First-principles data

[RPBE//rev-vdW-DF2] reaction Ru(C2H5)Cp(CO)2* + H* → Ru(C2H5)(CO)2* + CpH* on Ru(0001) precovered with 7.5 H per nm², lateral cell area: 1.59 nm² (remark: a lower path, on which other bonds change too, may exist; DFT didn't follow the whole path; the clean surface's cell may differ in width; the clean surface's value is doubtful): ΔΔE_TS (covered − clean, each vs. gas phase) = 0.76 eV
[rev-vdW-DF2] H abstraction from HCOOH* to give HCOO* and H* on Mo(110) bearing 1.7 PhEt per nm², 1.75 nm² cell, PhEt: ethylbenzene (remark: this method missed its lab check on clean surfaces' barriers; the search may have missed a lower arrangement of the layer; the clean surface's cell may differ in width): ΔΔE_TS (covered − clean, each vs. gas phase) = -0.05 eV
[r2SCAN+rVV10//rev-vdW-DF2] reaction AlH3(N(CH3)3)* → AlH3* + N(CH3)3* on Al-terminated θ-CuAl2(001) precovered with 2.2 acac per nm², 1.83 nm² cell, acac: acetylacetonate (remark: the same calculation in rev-vdW-DF2 missed its lab check on clean surfaces' barriers; the layer has a lower arrangement that the search missed; the surface itself rearranges; the layer rearranges into a higher form than its reference, and a lower one may exist; only an estimate, as no saddle converged; the clean surface's cell may differ in width): ΔΔE_TS (covered − clean, each vs. gas phase) = 0.67 eV
[rev-vdW-DF2] the reaction Rh(acac)(cod)* → Rh(acac)* + cod* on Rh(111) precovered with 2.5 CH3 per nm², 1.57 nm² cell, acac: acetylacetonate, cod: 1,5-cyclooctadiene (remark: this method missed its lab check on clean surfaces' barriers; the search may have missed a lower arrangement of the layer; the clean surface's value is doubtful; DFT didn't follow the whole path): ΔΔE_TS (covered − clean, each vs. gas phase) = 0.19 eV
[optB88-vdW//rev-vdW-DF2] surface step N2H4* + F* → NH2NH* + HF* on an Ir(111) slab carrying 7.8 preadsorbed F atoms per nm², lateral cell area: 1.03 nm² (remark: the same calculation in rev-vdW-DF2 missed its lab check on clean surfaces' barriers): ΔΔE_TS (covered − clean, each vs. gas phase) = -1.41 eV